Computed values

formula	space group	method	remark	result
ordered Ga0.5Al0.5Te	I4/mcm	r2SCAN	-	volume per atom 29.0 A^3/atom
RuZr4	R-3m	SevenNet-0 (machine-learned potential)	doubtful: it relaxed to a cell whose proportions differ from the given one's by over 8%; without LO-TO splitting	highest Γ-point phonon frequency 205 cm^-1
Cd3Al2P4	C2/c	PBEsol	-	lowest q = 0 optical phonon frequency ν_opt (minus sign if imaginary) 40.58 cm^-1
Hf5NiPtTi	Pmm2	BEEF-vdW	-	DOS near E_F (about ±0.2 eV) 1.202 states/eV per atom